Within LAK with a full core hole on r²SCAN geometries, an O atom (of a hydroxyl; neighbours Zn at 2.00 Å (which has 5 O), Zn at 2.07 Å (4 O), In at 2.16 Å (6 O); H at 0.994 Å; 0.99 Å from the defect) at interstitial H (charge +1; as a hydroxyl; nearest metals Zn at 2.3 Å, Zn at 2.4 Å, Zn at 2.5 Å, In at 2.5 Å and In at 2.7 Å) in a-InGaZnO₄ (remark: such values missed their lab check; a learned potential made the glass) is found to have a shift of the onset of the O K-edge absorption (relative to the same atom without the defect) of 2.33 eV and a shift of the centroid of the O K-edge absorption (relative to the same atom without the defect) of 1.17 eV.
An O atom (neighbours In at 2.11 Å (which has 5 O), In at 2.14 Å (6 O), In at 2.18 Å (5 O); 2.56 Å from the defect) at an O vacancy (charge +2; the missing O was bonded to 1 In, 2 Ga and 1 Zn; nearest metals In at 2.2 Å, Ga at 2.2 Å, Ga at 2.4 Å, Zn at 3.1 Å and Ga at 3.2 Å) in amorphous InGaZnO_x (In/Ga/Zn molar ratio 4/2/3) was studied in LAK with a full core hole on r²SCAN geometries (remark: such values missed their lab check; a learned potential made the glass; the structure isn't a minimum in HSE06), where its shift of the onset of the O K-edge absorption (relative to the same atom without the defect) equals -0.22 eV and its shift of the centroid of the O K-edge absorption (relative to the same atom without the defect) equals -0.12 eV.